Simulation summary

Within DFT (PBEsol), GaAl₄PSb₄(112̄0) [R3m, no. 160] (4.3 Å thick film) is found to have an electron affinity χ of 3.8 eV. SnPb2SiGe4 [I-4] was studied in optB88-vdW, where its electronic density of states near the Fermi level (within about 0.4 eV) equals 0.097 states/eV per atom. Within EAM (force field), TaW(010) [Cmm2, no. 35] (6.9 Å thick film) is found to have a specific surface energy of 2.3 J/m^2. A two-dimensional structure of Janus SnSSe (number of layers: 1) was studied in PBE+D3 (remark: doubtful), where its electron affinity χ equals 5.4 eV. Mg2SiGeP4 [I-4] was studied in DFT (r2SCAN), where its hole eff. mass (directional harmonic avg.) equals 0.360 m_e, its polycrystalline shear modulus in the Voigt-Reuss-Hill approximation equals 36.78 GPa, its Young's modulus (Voigt–Reuss–Hill average) equals 95.00 GPa, its MgSiP₂–MgGeP₂ mixing energy (I4̄2d endmembers as reference) equals -0.495 meV atom⁻¹, its νH equals 0.291 and its polycrystalline longitudinal elastic wave velocity vl equals 6.862 km/s. Within DFT (LDA), a (100) film of Ti2SiGe (about 7 Å thick (on the ordered crystal's own axes), with Nb for the outermost Ti) is found to have a work function φ of 4.4 eV. A neutral Al-on-In antisite (site 2 of 4) in In4AlPAs4 [Cm] (30-atom cell) was studied in DFT (r2SCAN), where its average outward movement of the atoms coordinating the defect site equals -0.146 Å and its largest displacement of a host atom equals 0.148 Å. Within DFT (PBE), a neutral As vacancy in zinc-blende InAs [F-43m] (32-atom cell, As-rich) is found to have a formation energy of 2.6 eV. Mo₃Al(010) [Immm, no. 71] (6.6 Å thick film) was studied in r²SCAN+rVV10, where its electronic density of states near the Fermi level (within about 0.2 eV) equals 0.817 states/eV per atom. Within DFT (r2SCAN), Si₇P [R3̄m, no. 166] (closely spaced dopants) (remark: doubtful: it includes the strain energy of another functional's geometry) is found to have an energy change ΔE on forming the pair from isolated defects of 0.044 eV. The (010) surface of Ta2NbP3 [Amm2] (9.9 Å film) was studied in PET-OMAD-S (machine-learned potential) (remark: doubtful: the cells may differ in a second way, such as a distortion that only some of them made, so their differences needn't come from the stated change), where its specific surface energy equals 2.5 J/m^2. Within PET-OMat-S (machine-learned potential), a neutral Mo self-interstitial in Mo₄SSe₇ [P3m1, no. 156] (36-site supercell, all Δμ = 0 relative to the elemental phases) (remark: doubtful: it includes the strain energy of another functional's geometry) is found to have a formation energy of 4.2 eV. Within rev-vdW-DF2, CoCrS2Br2 [Pmm2] is found to have a volume of 21 A^3/atom. VWN₂(100) [Imm2, no. 44] (9.8 Å thick film) was studied in DFT (PBEsol), where its electronic density of states near the Fermi level (within about 0.2 eV) equals 0.468 states/eV per atom. Al₅InN₂P₄ [Pm, no. 6] was studied in MACE-MPA-0 (machine-learned potential), where its polycrystalline shear modulus in the Voigt-Reuss-Hill approximation equals 42.34 GPa, its Young's modulus (Voigt–Reuss–Hill average) equals 111.0 GPa, its maximum phonon frequency at Γ (simulation cell) equals 615.3 1/cm, its In₃NP₂–Al₃NP₂ mixing energy (Pm endmembers as reference) equals 21.45 meV atom⁻¹, its νH equals 0.311 and its empirically estimated Vickers hardness equals 6.394 GPa. A Ni-for-Pt substitution in Mo₆IrPt [Pm3̄, no. 200] (substituted fraction x = 1/4) was studied in AM05 (remark: doubtful: it includes the strain energy of another functional's geometry), where its ΔE_sub equals 0.5 eV.